DFT results

monoclinic HfO2 (space group P21/c, no. 14), Pd substitutional on Hf (Pd(Hf)); DFT-r2SCAN (remark: the spin is unsure); Pd local moment for q = -3 (PAW sphere): 0.74 μ_B